Simulation summary

hybrid DFT (HSE06) gives RbBeP (space group P63/mmc) a formation enthalpy of -0.42 eV/atom.

MACE-MPA-0 (machine-learned potential) gives LiGeBiS3 (space group P3m1) a bulk modulus B0 of 48 GPa.

SevenNet-l3i5 (machine-learned potential) predicts that Al5 Co2 Cu1 Ni2 (space group P2/m, #10) has an average volume per atom of 12.1 Å^3/atom.

PBE0 gives In1 N1 a computed Eg of 1.23 eV. Measurements on it find a band gap of 0.7 eV (300 K, direct).

hybrid DFT (HSE06) gives Os1 Pt3 Si4 Y2 (space group P-4m2, #115) (biaxial ε∥ = +1.2%, (001) plane) an average volume per atom of 17.0 Å^3/atom.

HSE06+D3(BJ) predicts that C8H6N2S6 (space group P2_1/c, #14) has a computed smallest direct gap of 1.364 eV and a directionally averaged hole effective mass (harmonic mean) of 1.000 m_e.

DFT (r2SCAN) gives La1 Rb2 Te4 Y1 (space group P2/m, #10) a formation enthalpy of -1.72 eV/atom.

DFT (r2SCAN) predicts that NbV2P (space group Cmcm) has an electronic DOS in a window of about ±0.2 eV centered on the Fermi energy of 0.547 states/eV per atom.

HSE12s predicts that Fe1 Pt3 (space group I4/mmm, #139) (biaxial ε∥ = +0.75%, (001) plane) has an electronic DOS in a window of about ±0.2 eV centered on the Fermi energy of 0.531 states/eV per atom, a spin polarization P close to the Fermi level of -48.66 % and a maximum local spin moment of 3.910 μB. Experiment gives unstrained Fe1 Pt3 (Cu3Au type, Pm-3m) an ordered moment of 3.3 μB (for Fe, 0 K, saturation moment).

BEEF-vdW predicts that Ag4 Al5 (space group P-1, #2) has an electronic DOS in a window of about ±0.2 eV centered on the Fermi energy of 0.312 states/eV per atom.

r2SCAN+D3(BJ) gives COTe (space group R3m) (+1% uniaxial strain along [11-20]) (remark: doubtful: the differences between the cells may be largely numerical noise or rounding; without LO-TO splitting) a highest phonon wavenumber at q = 0 (without LO–TO splitting) of 1975 cm⁻¹.

DFT (PBEsol) predicts that Ag2 Co1 Sc3 (space group P4/mmm, #123) (with the lattice vectors of Sc3CoCu2) has an electronic DOS in a window of about ±0.2 eV centered on the Fermi energy of 0.815 states/eV per atom.

PBEsol+D3(BJ) predicts that ordered KLi2Sb0.5As0.5 (space group Pmm2, #25) (biaxial ε∥ = +0.75%, (001) plane) has an average volume per atom of 22.9 Å^3/atom.

MACE-MPA-0 (machine-learned potential) gives Ru1 Ti3 Zn2 (space group P4/mmm, #123) a bulk modulus B0 of 134 GPa.

GLLB-SC predicts that Cd2 Ga1 Li1 S4 (space group I-4, #82) (ε_biax = +4.5% in the (001) plane, all other strains zero) has a computed smallest direct gap of 3.070 eV.

DFT (r2SCAN) gives Ba1 Fe2 Si1 (space group P6_3/mmc, #194) (remark: doubtful) a formation enthalpy of -0.02 eV/atom.